Task: estimate the PBE result for an AlN(11-20) slab (6.3 Å film).
Answer: mean distance to the nearest neighbour 1.830 Å, distance between the film's outermost nuclei 4.678 Å and shortest distance between two atoms 1.797 Å

Q: What does PBEsol give for a neutral native O interstitial (O_i) in orthorhombic ordered Cd0.25Zn0.75O [Amm2, #38] (32-atom cell)?
A: The largest shift of a host atom is 0.568 Å.